{"compound": "B₂CHf₂", "space_group": "R3̄m, rhombohedral", "method": "r²SCAN", "ΔE_f [eV atom⁻¹]": -1.0}
{"compound": "ErSi (erbium monosilicide)", "space_group": "Cmcm, orthorhombic", "method": "r²SCAN", "ΔE_f [eV atom⁻¹]": -0.9}
{"compound": "CoTi₂", "space_group": "I4/mcm, tetragonal", "method": "GGA-PBEsol", "ΔE_f [eV atom⁻¹]": -0.3}
{"compound": "rhombohedral lanthanum aluminate", "method": "r²SCAN", "ΔE_f [eV atom⁻¹]": -3.6, "lab value": "formation enthalpy = -3.7345 eV/atom (perovskite, 298 K)"}
{"compound": "BGa₂Li₃S₄Te₂", "space_group": "I4̄2d, tetragonal", "method": "r²SCAN", "ΔE_f [eV atom⁻¹]": -0.9}
{"compound": "MoAl3", "space_group": "Immm", "system": "no spin", "method": "r²SCAN", "ΔE_f [eV atom⁻¹]": -0.3}
{"compound": "MnTa₂", "space_group": "I4/mcm, tetragonal", "method": "r²SCAN", "ΔE_f [eV atom⁻¹]": 0.1}
{"compound": "AlC₅Hf₄Ta₂", "space_group": "P6₃/mmc, hexagonal", "method": "r²SCAN", "ΔE_f [eV atom⁻¹]": -0.9}